DFT results

SCAN predicts that Ni7GeAs2 in I4/mmm has an atomic volume of 12.1 A^3/atom.
r2SCAN+rVV10 gives MoVTi2S8 in Pmm2 (remark: doubtful) an absorption index k at 589 nm of 1.090.
DFT-PBEsol gives PbCa2SrTe4 in P2/m a lattice parameter a of 7.859 Å, a b-axis length of 4.538 Å, a lattice constant c of 7.890 Å, a crystallographic density D_x of 5.540 g/cm³, a mean nearest-neighbour (NN) spacing of 3.184 Å and a conventional unit-cell parameter β of 109.4 degrees.
RPA@r2SCAN predicts that AgRuP in F-43m has a ΔE_f of 0.17 eV/atom.
SOGGA predicts that SnPb3S2Se2 in Pmm2 ([100] axis strained uniaxially by +1%) has a ΔE vs. the undeformed cell of 0.382 meV atom⁻¹ and a σ (uniaxial, tension positive) of 0.436 GPa.
DFT-HSE06 gives rubidium tribromoplumbate in R-3c a calculated lowest direct band-gap energy E_dir of 2.848 eV and an orientationally averaged effective hole mass (harmonic average) of 0.268 mₑ.
SevenNet-0 (machine-learned potential) predicts that Y2Pt3Pd3 in Pmmm (+3% biaxial strain in the (001) plane) has a ΔE vs. the undeformed cell of 12.46 meV atom⁻¹ and a mean in-plane stress σ_∥ (positive = tensile) of 3.515 GPa.
GW (G0W0@r2SCAN) gives ordered Hf0.125Ti0.875O2 in P1 (uniaxial ε_[001] = +2%, ε_⊥ = 0) a calculated lowest direct band-gap energy E_dir of 3.889 eV.
MACE-MPA-0 (machine-learned potential) predicts that AlPtCoTi in P4222 has an elastic stiffness coefficient c11 of 157.7 GPa, an elastic stiffness coefficient c12 of 213.8 GPa, an elastic stiffness coefficient c13 of 166.5 GPa, an elastic stiffness coefficient c33 of 206.7 GPa and an elastic stiffness coefficient c44 of 69.65 GPa.
DFT (LDA) predicts that InRh2Ti2 in P4/mbm has a density of states N(E) averaged over approximately E_F ± 0.2 eV of 0.777 states/eV per atom.
HSE12 gives C6H9N3S2 in P21 a calculated band gap of 3.22 eV.
rVV10 predicts that 1T-NbS2 in P-3m1 (at 2 GPa) has an atomic volume of 19.1 A^3/atom.
r2SCAN+SOC gives Zr5In2C3 in R-3m a density of states N(E) averaged over approximately E_F ± 0.2 eV of 0.244 states/eV per atom.
DFT-HSE06 predicts that CaSr2BaS4 in Cmmm (under biaxial strain of -2% in the (001) plane) has an atomic volume of 26.9 A^3/atom.
HISS predicts that Cu4AgU in F-43m (remark: not the ground state) has a density of states N(E) averaged over approximately E_F ± 0.2 eV of 0.727 states/eV per atom, a spin polarization near the Fermi level of 46.68 % and a largest local spin magnetic moment μ_spin of 1.859 μ_B.
DFT-HSE06 gives AgKCl3 in R-3c (under biaxial strain of +1.6% in the (0001) plane) (remark: doubtful: the run may have ended in a false, metastable or unconverged electronic or spin state) a density of states N(E) averaged over approximately E_F ± 0.2 eV of 0.225 states/eV per atom.